Cs₂Pt₄Ge₃Si (#38) by DFT (r2SCAN) -> volume per atom 26.1 Å³/atom
TiVN₂ (#166), spin polarisation off by DFT (r2SCAN) -> heat of formation -1.56 eV/atom